First-principles data

An ordered monolayer of the phosphonic acid C10H6F17O3P (R-PO(OH)2 → RPO3* + H2, R = 1H,1H,2H,2H-perfluorodecyl) on clean W(110) was studied in optB88-vdW on rev-vdW-DF2 geometries (remark: not checked against measurements; a small difference, which magnifies errors), where its reaction energy ΔE_r per molecule inserted into the monolayer (from 2.36 to 2.83 molecules/nm², negative if downhill) equals -4.8 eV and its reaction energy ΔE_r per molecule inserted into the monolayer (from 2.83 to 3.54 molecules/nm², negative if downhill) equals -4.8 eV.
A C atom (in C2H5; bonded to 2 H and C, and to Ir of the surface; one of 2 alike) of the adsorbed product of the step ZnEt* → Zn* + Et* (earlier: ZnEt2 dissociates at its bond to Et) on clean Ir(111) (areal coverage of 0.98 per square nanometer) was studied in PBEsol ΔSCF on r²SCAN+rVV10 geometries (remark: not checked against measurements; the product may have lower forms), where its ΔBE (C 1s, adsorbate-free surface WF added) vs. C bonded to 3 H and C in DEZn gas equals -1.67 eV.